Computed values

orthorhombic Al4 Cu2 Ni1 Rh1 (space group Imm2, no. 44); SevenNet-l3i5 (machine-learned potential) (remark: doubtful: it relaxed to a cell whose proportions differ from the given one's by over 8%); bulk modulus B: 137 GPa
MoWB (space group P4/mbm); r2SCAN meta-GGA; bulk modulus B: 324 GPa